Computed values

| Formula | System | Method | Remark | Result |
|---|---|---|---|---|
| non-polar Pbcn phase of HfO2 | in-plane lattice fixed to the polar phase's (011) plane at +2% biaxial strain, most stable orientation of this phase | DFT-r2SCAN | not checked against measurements | theoretical electronic band gap 5.20 eV |
| tetragonal (P42/nmc) phase of ZrO2 doped with La on 6.25% of cation sites, with 1.56% of the O sites vacant for charge compensation | εxx = εyy = -2% referred to the polar phase's (001) plane, this phase's own lowest-energy orientation, one SQS realization, Zr30La2O63 | HSE06 on r²SCAN+rVV10 geometries | not checked against measurements | theoretical electronic band gap (counting any defect levels) 5.61 eV |
| Ti-substituted Hf0.5Zr0.5O2 (monoclinic, P21/c) with a Ti cation fraction of 6.25% | εxx = εyy = 0% referred to the polar phase's (001) plane, this phase's own lowest-energy orientation, one SQS realization, Hf15Zr15Ti2O64 | r²SCAN+rVV10 | not checked against measurements | theoretical electronic band gap (counting any defect levels) 3.47 eV |
| wurtzite GaN with 4.17% Sb on the cation sublattice | stress-free, one Ga46Sb2N48 SQS, most favourable unconstrained ferroelectric reversal path identified in a cell of 48 f.u. | HSE06 on r²SCAN+rVV10 geometries | the saddle is unconfirmed | theoretical electronic band gap (at the transition state) 1.95 eV |
| tetragonal (P42/nmc) Hf0.5Zr0.5O2 with Al on 6.25% of the cation sites and compensating vacancies on 1.56% of the O sites | stress-free, one quasi-random Hf15Zr15Al2O63 cell | DFT-PBEsol | not checked against measurements | theoretical electronic band gap (counting any defect levels) 4.09 eV |
| 2D heterojunction of monolayer PtSe2 and polar α-In2Se3-structured monolayer Ga2S3 | 1×1 on 1×1, polar layer lattice-matched by strain and polarized toward PtSe2, contact on its tetrahedral side | rev-vdW-DF2 with spin-orbit coupling | not checked against measurements | theoretical electronic band gap 1.16 eV |
| (Y, Nb) co-doped CaTiO3 perovskite (1 Y and 1 Nb on Ti sites per 8 f.u.) | lowest in energy of the arrangements tried, cell shape and volume relaxed, space group P1 | HSE06 on r²SCAN+rVV10 geometries | not checked against measurements | theoretical electronic band gap 3.92 eV |
| P42/nmc tetragonal HfO2:(Al,F), Al on 6.25% of cation sites, F on 3.12% of anion sites | σ = 0, single SQS configuration, Hf30Al2O62F2 | HSE06 on r²SCAN+rVV10 geometries | not checked against measurements | theoretical electronic band gap (counting any defect levels) 6.17 eV |